Computed values

hybrid DFT (HSE06) run on YAgMo2O8 in P-3m1 finished: density = 4.158 g/cm³, mean distance to the nearest neighbour = 1.860 Å, lattice constant a = 5.956 Å, lattice constant c = 6.716 Å, mean distance from the Y site to its 6 nearest neighbours = 2.246 Å
DFT (r2SCAN) run on fcc elemental tantalum finished: density = 16.08 g/cm³, mean distance to the nearest neighbour = 2.979 Å, lattice constant a = 4.213 Å, mean distance from the Ta site to its 12 nearest neighbours = 2.979 Å [measured: Ta (Im-3m): density 16.6 g/cm³ (bulk)]
DFT (r2SCAN) run on NbS2 in P42/mnm finished: density = 4.257 g/cm³, mean distance to the nearest neighbour = 2.427 Å, lattice constant a = 6.039 Å, lattice constant c = 3.359 Å, mean distance from the S site to its 3 nearest neighbours = 2.457 Å [measured: NbS2 (phase not stated): density 4.4 g/cm³]
hybrid DFT (HSE06) run on Li3AsO4 in P-43n, -1.5% biaxial strain in the (001) plane finished: density = 3.306 g/cm³, mean distance to the nearest neighbour = 1.813 Å, shortest distance from As to its first shell of neighbours = 1.694 Å, longest distance from As to its first shell of neighbours = 1.694 Å, strain normal to the (001) plane = 0.900 % [measured: unstrained Li3AsO4 (orthorhombic, Pnma): density 3.07 g/cm³]
HSE06+D3 run on SnSSe in Pm finished: density = 5.067 g/cm³, mean distance to the nearest neighbour = 2.607 Å, lattice constant a = 6.455 Å, lattice constant b = 3.733 Å, lattice constant c = 12.50 Å, β of the conventional cell = 90.36 °
DFT (r2SCAN) run on Ti₄N in Cmce finished: density = 4.640 g/cm³, mean distance to the nearest neighbour = 2.057 Å, lattice constant a = 5.862 Å, lattice constant b = 10.41 Å, lattice constant c = 4.818 Å, mean distance from the Ti site to its first shell of neighbours = 2.055 Å
DFT (r2SCAN) run on MnCoPd₂Pt₈ in I4mm finished: density = 17.57 g/cm³, mean distance to the nearest neighbour = 2.715 Å, lattice constant a = 3.898 Å, lattice constant c = 23.47 Å, mean distance from the Pt site to its 12 nearest neighbours = 2.777 Å
DFT (r2SCAN) run on Ti₂Pt₂In in P4/mbm finished: density = 11.66 g/cm³, mean distance to the nearest neighbour = 2.690 Å, lattice constant a = 7.435 Å, lattice constant c = 3.095 Å, mean distance from the Pt site to its 11 nearest neighbours = 2.807 Å
hybrid DFT (HSE06) run on Ca2YSbO6 in Fm-3m finished: density = 4.622 g/cm³, mean distance to the nearest neighbour = 2.164 Å, lattice constant a = 8.222 Å, mean distance from the Ca site to its 12 nearest neighbours = 2.909 Å
r2SCAN+D3(BJ) run on carbon diselenide in Cmce finished: density = 3.262 g/cm³, mean distance to the nearest neighbour = 1.696 Å, lattice constant a = 6.635 Å, lattice constant b = 5.844 Å, lattice constant c = 8.925 Å, mean distance from the Se site to its first shell of neighbours = 1.696 Å
DFT-PBEsol run on AmO2 in I41/amd finished: density = 9.186 g/cm³, mean distance to the nearest neighbour = 2.189 Å, lattice constant a = 4.250 Å, lattice constant c = 11.01 Å, shortest distance from Am to another atom = 2.189 Å [measured: AmO2 (cubic, Fm-3m): density 11.68 g/cm³ (298 K)]
DFT (r2SCAN) run on ZrTi₄N₅ in I4/mmm finished: density = 5.802 g/cm³, mean distance to the nearest neighbour = 2.097 Å, lattice constant a = 3.058 Å, lattice constant c = 21.59 Å, mean distance from the Zr site to its 6 nearest neighbours = 2.191 Å
DFT-PBEsol run on RhPt₇ in Fm3̄m finished: density = 20.56 g/cm³, mean distance to the nearest neighbour = 2.757 Å, lattice constant a = 7.799 Å, mean distance from the Pt site to its 12 nearest neighbours = 2.757 Å
DFT-PBEsol run on Ta₂OsIr₂NiZn₂ in C2 finished: density = 16.34 g/cm³, mean distance to the nearest neighbour = 2.642 Å, lattice constant a = 5.756 Å, lattice constant b = 17.21 Å, lattice constant c = 6.930 Å, β of the conventional cell = 90.00 °
DFT-PBEsol run on Al3Cu2Co2 in C2/m finished: density = 6.346 g/cm³, mean distance to the nearest neighbour = 2.431 Å, lattice constant a = 8.731 Å, lattice constant b = 2.795 Å, lattice constant c = 7.021 Å, β of the conventional cell = 95.43 °
DFT (r2SCAN) run on Hf3InO in Cmcm finished: density = 12.57 g/cm³, mean distance to the nearest neighbour = 2.385 Å, lattice constant a = 3.263 Å, lattice constant b = 11.49 Å, lattice constant c = 9.386 Å, mean distance from the Hf site to its 2 nearest neighbours = 2.260 Å
DFT (r2SCAN) run on TaFeNi₂ in I4/mmm finished: density = 11.87 g/cm³, mean distance to the nearest neighbour = 2.576 Å, lattice constant a = 3.643 Å, lattice constant c = 7.467 Å, shortest distance from Ni to another atom = 2.576 Å
DFT (r2SCAN) run on Sn₂Zn₃Se₂Te₃ in C2/m finished: density = 6.431 g/cm³, mean distance to the nearest neighbour = 2.748 Å, lattice constant a = 13.65 Å, lattice constant b = 4.112 Å, lattice constant c = 10.20 Å, β of the conventional cell = 118.5 °
hybrid DFT (HSE06) run on CoRh₃P₄S₄ in R3 finished: density = 5.956 g/cm³, mean distance to the nearest neighbour = 2.192 Å, lattice constant a = 7.878 Å, lattice constant c = 9.645 Å, mean distance from the P site to its 4 nearest neighbours = 2.271 Å
HSE06+D3 run on HfZr₂Se₆ in P3̄1m, P3̄1m-ordered, unlike-pair fraction 33% finished: density = 5.968 g/cm³, mean distance to the nearest neighbour = 2.673 Å, lattice constant a = 6.514 Å, lattice constant c = 12.64 Å
hybrid DFT (HSE06) run on Na₂Zn₃Cd₅P₂As₄ in Fmm2 finished: density = 5.154 g/cm³, mean distance to the nearest neighbour = 2.694 Å, lattice constant a = 8.567 Å, lattice constant b = 8.679 Å, lattice constant c = 20.21 Å, mean distance from the Na site to its 20 nearest neighbours = 3.895 Å
hybrid DFT (HSE06) run on ZnAg₂SnS₄ in I222 finished: density = 4.585 g/cm³, mean distance to the nearest neighbour = 2.397 Å, lattice constant a = 6.399 Å, lattice constant b = 6.731 Å, lattice constant c = 8.882 Å, mean distance from the Zn site to its 4 nearest neighbours = 2.390 Å [measured: ZnAg2SnS4 (pirquitasite, I-4): density 4.822 g/cm³ (X-ray density, natural mineral)]
hybrid DFT (HSE06) run on Ba2ZnWO6 in R-3m finished: density = 7.373 g/cm³, mean distance to the nearest neighbour = 2.107 Å, lattice constant a = 5.820 Å, lattice constant c = 28.56 Å, mean distance from the W site to its 6 nearest neighbours = 1.919 Å
DFT (r2SCAN) run on TaOsAgO₆ in P312 finished: density = 8.398 g/cm³, mean distance to the nearest neighbour = 1.999 Å, lattice constant a = 5.228 Å, lattice constant c = 4.803 Å